Computed values

amorphous InGaZnO₄ with a low mass density of 4.75 g cm⁻³, In atom (neighbours O at 2.06, 2.10, 2.13, 2.18 and 2.23 Å; H at 2.30 Å; nearest metal Ga at 2.90 Å; 2.3 Å from the defect) at interstitial H (charge 0; as H on metal; nearest metals In at 2.3 Å, In at 2.5 Å, In at 2.6 Å, Ga at 2.7 Å and In at 2.8 Å); LAK on r2SCAN geometries (remark: a learned potential made the glass; the structure isn't a minimum in HSE06; this form is never the stable one in HSE06); s-projected atomic spin population (PAW sphere) -0.008 electrons; p-orbital spin population in the atom's PAW sphere -0.003 electrons; spin-up minus spin-down d occupation in the atom's PAW sphere 0.007 electrons